{"compound": "Y16CuSe15S16", "space_group": "P1", "method": "r2SCAN meta-GGA", "density ρ [g/cc]": 4.58, "energy relative to the most stable decomposition products [meV/atom]": 8, "cohesive energy per atom [eV atom⁻¹]": 5.18, "electronic DOS g(EF) [per eV per atom]": 0.01}
{"compound": "Mg2NiO3", "space_group": "#12", "system": "(10-1) surface", "method": "r2SCAN+U+rVV10", "surface energy [J/m2]": 1.31}
{"compound": "CaNi3Zn2", "space_group": "#191", "method": "r2SCAN meta-GGA", "B0 [GPa]": 114}
{"compound": "calcium nitride bromide (Ca2NBr)", "space_group": "#166", "system": "(0001) surface", "method": "r2SCAN meta-GGA", "remark": "may be polar", "surface energy [J/m2]": 1.43}
{"compound": "dicesium tetramolybdate (Cs2Mo4O13)", "space_group": "#2", "method": "r2SCAN+rVV10", "enthalpy of formation [eV atom⁻¹]": -2.22}
{"compound": "wurtzite-stannite Cu2HgGeS4", "space_group": "Pmn21", "method": "r2SCANh", "net spin moment [μ_B/atom]": 0.00}
{"compound": "aluminium trichloride (AlCl3)", "space_group": "#12", "system": "treated as non-magnetic", "method": "r2SCAN meta-GGA", "enthalpy of formation [eV atom⁻¹]": -1.78, "measured": "AlCl3 (C2/m): formation enthalpy = -704.6 kJ/mol (crystalline, anhydrous)"}
{"compound": "Al2Ge2O7", "space_group": "C2/c", "system": "neutral Al vacancy, Al-rich", "method": "r2SCAN+rVV10", "formation enthalpy [eV]": 13.77}
{"compound": "low-temperature trivanadium pentoxide", "method": "HSE06 hybrid DFT", "enthalpy of formation [eV atom⁻¹]": -2.72, "measured": "formation enthalpy = -1933 kJ/mol (298 K)"}
{"compound": "BiCdO3", "space_group": "#146", "method": "r2SCAN meta-GGA", "density ρ [g/cc]": 8.51, "energy relative to the most stable decomposition products [meV/atom]": 22, "cohesive energy per atom [eV atom⁻¹]": 3.53}
{"compound": "Nb8Rh", "space_group": "#139", "method": "r2SCAN meta-GGA", "modulus of elasticity in shear [GPa]": 55, "Young's modulus (Y) [GPa]": 150}
{"compound": "Sr2NiGa", "space_group": "#160", "method": "r2SCAN+rVV10", "modulus of elasticity in shear [GPa]": 6, "Young's modulus (Y) [GPa]": 18}